Simulation summary

Q: What does r2SCAN+rVV10 give for Ti2VMoTe5 (P21/m, No. 11)?
A: The density is 6.61 g/cm³, the energy above competing phases is 77 meV/atom, the cohesive energy is 4.32 eV/atom and the states at Fermi level is 0.38 per eV per atom.

Q: What does r²SCAN give for TlAuS2 (P4/mbm, No. 127)?
A: The density is 7.67 g/cm³, the energy above competing phases is 12 meV/atom and the cohesive energy is 3.10 eV/atom.

Task: estimate the r²SCAN result for Sr3SnO4 (P21/m).
Answer: density 5.35 g/cm³, energy above competing phases 66 meV/atom and cohesive energy 5.08 eV/atom

Q: What does r²SCAN give for ZrO2 (P21/m) (no spin)?
A: The density is 5.77 g/cm³ and the cohesive energy is 7.51 eV/atom.
In experiments on ZrO2 (baddeleyite, P21/c), the density is 5.7 g/cm³ (specific gravity). In experiments on ZrO2 (monoclinic, P21/c), the cohesive energy is 7.562 eV per atom (0 K).

Task: estimate the r²SCAN result for Cu5RuO4 (C2/m).
Answer: density 6.65 g/cm³, energy above competing phases 91 meV/atom, cohesive energy 4.29 eV/atom and states at Fermi level 0.10 per eV per atom

Task: estimate the r²SCAN result for U2TiC2 (C2/m).
Answer: density 13.35 g/cm³, energy above competing phases 76 meV/atom, cohesive energy 6.64 eV/atom and states at Fermi level 0.88 per eV per atom

Q: What does r2SCAN+U give for Ni2Ga2O5 (Cmcm, No. 63)?
A: The density is 6.29 g/cm³ and the energy above competing phases is 32 meV/atom.

Task: estimate the r2SCAN+U+rVV10 result for CsMnBr3 (P63/mmc, No. 194).
Answer: density 4.42 g/cm³ and energy above competing phases -32 meV/atom
Experiment gives it a density of 4.34 g/cm³ (CsNiCl3 type, X-ray density).

Task: estimate the r²SCAN result for Ti3RuGa2Ge3 (P21/c).
Answer: density 6.91 g/cm³, energy above competing phases 66 meV/atom, cohesive energy 4.71 eV/atom and states at Fermi level 0.58 per eV per atom

Task: estimate the r2SCAN+U result for CaTiP2O6 (P312, No. 149).
Answer: density 3.10 g/cm³ and energy above competing phases 212 meV/atom

Task: estimate the r2SCAN+rVV10 result for ArYF3 (P21, No. 4) (ISPIN = 1).
Answer: density 3.23 g/cm³ and cohesive energy 4.85 eV/atom

Q: What does r²SCAN give for Li3Pd12CuB2 (Cm)?
A: The density is 9.13 g/cm³, the cohesive energy is 4.22 eV/atom and the states at Fermi level is 0.436 per eV per atom.